- CuF5PdRb [Imma]: vdW-DF2 electronic density of states near the Fermi level (within about 0.4 eV) 0.368 states/eV per atom, spin polarization around the Fermi energy -58.56 %, maximum spin magnetic moment on a single atom 0.614 μ_B